DFT results

HSE06 hybrid DFT run on rutile TiO2, H_{O} finished: nearest-neighbour H–Ti distance, charge state +1 = 2.07 Å, magnitude of the H displacement from its lattice site for defect charge +1 = 0.01 Å, nearest-neighbour H–Ti distance, charge state 0 = 1.97 Å, magnitude of the H displacement from its lattice site for defect charge 0 = 0.06 Å